Calculated properties

compound & space group & functional & result & expt. \\
\hline
TaMn8Ru3 & P3m1 & r2SCAN meta-GGA & Fermi-level DOS projected onto Ta 5d orbitals (per eV per Ta atom) 0.69; Fermi-level DOS projected onto Mn 3d orbitals (per eV per Mn atom) 0.56; Fermi-level DOS projected onto Ru 4d orbitals (per eV per Ru atom) 0.78 & - \\
FeCoNi$_{2}$ & I4/mmm, #139 & r2SCAN meta-GGA & Fermi-level DOS projected onto Fe 3d orbitals (per eV per Fe atom) 0.27; Fermi-level DOS projected onto Co 3d orbitals (per eV per Co atom) 0.87; Fermi-level DOS projected onto Ni 3d orbitals (per eV per Ni atom) 0.40 & - \\
USc$_2$Li$_3$Se$_6$ & C2/m & r2SCAN meta-GGA & formation energy relative to the convex hull 21 meV atom⁻¹; atomisation energy per atom 4.52 eV/atom; density 5.17 g/cc; formation energy per atom including spin-orbit coupling -1.723 eV/atom & - \\
Pd$_{2}$PoO$_{4}$ & I4$_{1}$/a, #88 & r2SCAN shifted to the HSE06 gap & static refractive index n(0) 3.03; optical permittivity ε$_{opt}$ 9.15; refractive index n (λ = 589 nm) 3.49; zero-frequency electronic birefringence Δn(0) 0.002; birefringence Δn at 589 nm 0.207; lowest photon energy with direct absorption coefficient α$_{dir}$ ≥ 1 μm⁻¹ 1.63 eV & - \\
CoPdRh2O6 & Cmmm & r2SCAN+U & interband ε$_{2}$ averaged over 800–2500 nm 10 & - \\
La4Pd2Cu5 & P2/m & r2SCAN meta-GGA & V/N 22.3 A^3/atom & - \\
zinc(II) selenide (ZnSe) & R3m, #160 & r2SCAN meta-GGA & calculated lowest direct bandgap 1.91 eV & ZnSe (F-43m): band gap 2.58 eV (298 K) \\
C$_{11}$H$_{12}$N$_{2}$O$_{2}$ & P2$_{1}$, #4 & HSE06 hybrid DFT & calculated band gap 4.62 eV & - \\